With optB88-vdW, we obtain for RhCuRu4Ti6 (I4/mmm) (remark: doubtful: it includes the strain energy of another functional's geometry) a ΔH_mix relative to Ti3Ru2Cu (P4/mmm) and Ti3Ru2Rh (P4/mmm) of -5.610 meV/atom.